Calculated properties

PBE+D3 gives a 2D form of orthorhombic Sb2S3 (antimony sulfide) in Pnma, no. 62 (1L nanosheet) an ionization potential of 5.7 eV.
DFT (LDA) predicts that a (110)-oriented film of GaSb (gallium antimonide) (thickness of about 9 Å, with substitution of the outermost Sb by As) has an electron affinity of 4.3 eV.
SevenNet-l3i5+D3(BJ) (machine-learned potential) gives a V_S^{×} center (site 1 of 2) in 3R-molybdenum disulphide (36-atom supercell at +1.5% equibiaxial strain parallel to (0001), Mo-rich growth conditions) a defect formation energy of 1.6 eV.
DFT (PBEsol) predicts that the (100) surface plane of monoclinic Ti5C2N3 in C2/m, no. 12 (8.7-Å-thick slab) has a work function of 3.8 eV.
Experiment gives bulk LiCl (NaCl structure, Fm-3m) a band gap of 9.3 eV. DFT (r2SCAN) predicts that the (110) surface plane of rock-salt lithium chloride (3.6-Å-thick slab) has a computed smallest direct gap of 6.030 eV.
DFT (PBEsol) predicts that orthorhombic TiMo3N2 in Imm2, no. 44 has an energy of formation of -0.7 eV per atom.
optB88-vdW predicts that a neutral O vacancy in RuO2 in P42/mnm (24-atom cell, Ru-rich) (remark: doubtful: it includes the strain energy of another functional's geometry) has a defect formation energy of 2.0 eV.
DFT (r2SCAN) gives a V_Al^{×} center in monoclinic AlTaO4 (aluminium tantalate) in C2/m, no. 12 (36-atom supercell, referenced to the pure elements) a defect formation energy of 13.7 eV.